Within rev-vdW-DF2, SiH3SiH2 adsorbed on the (010) surface of NiSi with mixed Ni/Si termination (lattice parameters b < a < c) (remark: this method missed its lab check; an adsorbate has partly split) is found to have a ΔE_f [SiH4(g)/H2(g) reference] of -1.30 eV.